Simulation summary

HgZn2S3 (space group Cmc21), (110) surface, 7.6 Å film; DFT (PBEsol); surface energy: 0.3 J/m²